Computed values

Q: What does r2SCAN give for an O atom (bonded to 3 In and 1 Ga; 3.95 Å from the defect) at interstitial H (charge -1; as a hydroxyl; nearest metals Ga at 2.4 Å, Zn at 2.6 Å, In at 2.7 Å, Ga at 2.8 Å and In at 2.9 Å) in non-crystalline In–Ga–Zn oxide with [In]:[Ga]:[Zn] = 3:2:1 (remark: such values missed their lab check; a learned potential made the glass; it may ionize in a larger cell; metals trap two of the electrons, and in HSE06 such forms are almost never as stable as charge +1)?
A: The NQCC C_Q for ¹⁷O is 2.46 MHz and the asymmetry parameter η of the electric field gradient tensor is 0.80.

Task: estimate the r2SCAN result for an O atom (bonded to 1 In and 2 Zn; to 1 In and 3 Zn without the defect; 2.16 Å from the defect) at an O vacancy (charge +2; the missing O was bonded to 4 Zn; nearest metals Zn at 1.9 Å, Zn at 2.3 Å, Zn at 2.3 Å, Zn at 2.6 Å and Zn at 3.1 Å) in amorphous indium-zinc oxide (1:5 In:Zn) (remark: such values missed their lab check; a learned potential made the glass).
Answer: NQCC C_Q for ¹⁷O 3.55 MHz and asymmetry parameter η of the electric field gradient tensor 0.06

Task: estimate the LAK on r²SCAN geometries result for an O atom (bonded to 3 Ga; 2.69 Å from the defect) at interstitial H (charge -1; as a hydroxyl; nearest metals Ga at 2.4 Å, Ga at 2.7 Å, Ga at 2.8 Å, Ga at 2.9 Å and Ga at 3.1 Å) in amorphous Ga2O3 (remark: such values missed their lab check; a learned potential made the glass; metals trap two of the electrons, and in HSE06 such forms are almost never as stable as charge +1).
Answer: NQCC C_Q for ¹⁷O 4.79 MHz

Task: estimate the LAK on r²SCAN geometries result for an O atom (bonded to 3 In at 2.08 to 2.12 Å) in amorphous InGaZnO4 of low density (4.75 g/cm³) (defect-free, quenched sample 7) (remark: such values missed their lab check; a learned potential made the glass).
Answer: NQCC C_Q for ¹⁷O 4.19 MHz

Task: estimate the LAK on r²SCAN geometries result for an O atom (bonded to 2 In and 2 Zn; 3.35 Å from the defect) at interstitial H (charge -1; as a hydroxyl; nearest metals Zn at 2.7 Å, In at 2.7 Å, In at 2.8 Å, Zn at 2.8 Å and In at 3.0 Å) in amorphous indium-zinc oxide (1:1 In:Zn) (remark: such values missed their lab check; a learned potential made the glass; it may ionize in a larger cell; metals trap two of the electrons, and in HSE06 such forms are almost never as stable as charge +1; includes a lasting rearrangement of the glass).
Answer: NQCC C_Q for ¹⁷O 1.67 MHz

Task: estimate the LAK on r²SCAN geometries result for an O atom (bonded to 2 In and 2 Zn; 3.28 Å from the defect) at an O vacancy (charge 0; the missing O was bonded to 1 In and 3 Zn; nearest metals Zn at 1.7 Å, Zn at 1.9 Å, In at 2.2 Å, Zn at 2.4 Å and Zn at 3.1 Å) in amorphous indium-zinc oxide (1:3 In:Zn) (remark: such values missed their lab check; a learned potential made the glass; it may ionize in a larger cell).
Answer: NQCC C_Q for ¹⁷O 2.15 MHz

Q: What does LAK on r²SCAN geometries give for an O atom (bonded to 1 In, 1 Ga and 2 Zn; 2.98 Å from the defect) at an O vacancy holding two H (charge 0; as two H on metals; the missing O was bonded to 1 Ga and 3 Zn; nearest metals Ga at 1.8 Å, Zn at 2.0 Å, Zn at 2.2 Å, Zn at 2.2 Å and Ga at 3.0 Å) in non-crystalline In–Ga–Zn oxide with [In]:[Ga]:[Zn] = 1:3:2 (remark: such values missed their lab check; a learned potential made the glass)?
A: The NQCC C_Q for ¹⁷O is -2.62 MHz.

Q: What does HSE06 on r²SCAN geometries give for an O atom (bonded to 1 In, 1 Ga and 1 Zn; 3.25 Å from the defect) at interstitial H (charge -1; as H on metal; nearest metals Zn at 1.7 Å, Zn at 1.7 Å, Ga at 2.6 Å, Zn at 2.7 Å and Ga at 3.0 Å) in non-crystalline In–Ga–Zn oxide with [In]:[Ga]:[Zn] = 1:3:6 (remark: such values missed their lab check; a learned potential made the glass; usually not the lowest form at this charge; the sign means little, as η is near 1)?
A: The NQCC C_Q for ¹⁷O is 4.31 MHz.

Q: What does LAK on r²SCAN geometries give for an O atom (bonded to 1 In and 2 Ga; 3.10 Å from the defect) at an O vacancy holding one H (charge +1; as H on metal; the missing O was bonded to 3 Ga; nearest metals Ga at 1.8 Å, Ga at 2.2 Å, Ga at 2.3 Å, Ga at 2.8 Å and Ga at 3.4 Å) in amorphous indium-gallium oxide (1:5 In:Ga) (remark: such values missed their lab check; a learned potential made the glass)?
A: The NQCC C_Q for ¹⁷O is 4.86 MHz.

Q: What does HSE06 on r²SCAN geometries give for an O atom (bonded to 3 In and 1 Ga; 3.09 Å from the defect) at an O vacancy (charge 0; the missing O was bonded to 2 In and 2 Zn; nearest metals In at 1.7 Å, Zn at 2.1 Å, In at 2.2 Å, Zn at 2.6 Å and Ga at 3.2 Å) in non-crystalline In–Ga–Zn oxide with [In]:[Ga]:[Zn] = 3:1:1 (remark: such values missed their lab check; a learned potential made the glass)?
A: The NQCC C_Q for ¹⁷O is 2.16 MHz.

Task: estimate the LAK on r²SCAN geometries result for an O atom (bonded to 2 In and 2 Ga; 3.33 Å from the defect) at interstitial H (charge +1; as a hydroxyl; nearest metals Ga at 2.4 Å, Ga at 2.4 Å, In at 2.9 Å, In at 3.1 Å and Ga at 3.1 Å) in non-crystalline In–Ga–Zn oxide with [In]:[Ga]:[Zn] = 2:2:1 (remark: such values missed their lab check; a learned potential made the glass).
Answer: NQCC C_Q for ¹⁷O 4.08 MHz

Q: What does r2SCAN give for an O atom (bonded to 3 Ga at 1.82 to 1.96 Å) in amorphous indium-gallium oxide (1:2 In:Ga) (no defects, quench #1) (remark: such values missed their lab check; a learned potential made the glass)?
A: The NQCC C_Q for ¹⁷O is 4.76 MHz and the asymmetry parameter η of the electric field gradient tensor is 0.16.

Q: What does r2SCAN give for an O atom (bonded to 1 In and 3 Zn; 3.04 Å from the defect) at an O vacancy holding one H (charge +1; as H on metal; the missing O was bonded to 1 In, 1 Ga and 2 Zn; nearest metals Ga at 1.8 Å, Zn at 2.0 Å, In at 2.1 Å, Zn at 2.7 Å and Zn at 3.0 Å) in non-crystalline In–Ga–Zn oxide with [In]:[Ga]:[Zn] = 5:1:6 (remark: such values missed their lab check; a learned potential made the glass)?
A: The NQCC C_Q for ¹⁷O is 1.51 MHz and the asymmetry parameter η of the electric field gradient tensor is 0.28.

Task: estimate the HSE06 on r²SCAN geometries result for an O atom (bonded to 3 In and 1 Zn; 3.70 Å from the defect) at an O vacancy holding one H (charge -1; as H on metal; the missing O was bonded to 3 In and 1 Zn; nearest metals Zn at 1.6 Å, In at 2.1 Å, In at 2.2 Å, In at 3.6 Å and In at 3.7 Å) in amorphous In-Ga-Zn oxide (In:Ga:Zn = 4:1:1) (remark: such values missed their lab check; a learned potential made the glass; it may ionize in a larger cell; metals trap two of the electrons, and in HSE06 such forms are almost never as stable as charge +1; includes a lasting rearrangement of the glass).
Answer: NQCC C_Q for ¹⁷O -3.34 MHz

Q: What does r2SCAN give for an O atom (bonded to 3 In and 1 Ga; 2.82 Å from the defect) at an O vacancy holding one H (charge +1; as H on metal; the missing O was bonded to 3 In and 1 Ga; nearest metals In at 2.0 Å, In at 2.2 Å, In at 2.3 Å, Ga at 2.9 Å and In at 3.7 Å) in amorphous indium-gallium oxide (3:1 In:Ga) (remark: such values missed their lab check; a learned potential made the glass)?
A: The NQCC C_Q for ¹⁷O is 2.87 MHz and the asymmetry parameter η of the electric field gradient tensor is 0.47.

Task: estimate the HSE06 on r²SCAN geometries result for an O atom (bonded to 1 In and 2 Ga; 3.80 Å from the defect) at interstitial H (charge -1; as H on metal; nearest metals In at 1.8 Å, Ga at 2.7 Å, In at 2.8 Å, Ga at 2.9 Å and Ga at 3.1 Å) in amorphous indium-gallium oxide (1:1 In:Ga) (remark: such values missed their lab check; a learned potential made the glass; usually not the lowest form at this charge).
Answer: NQCC C_Q for ¹⁷O 6.57 MHz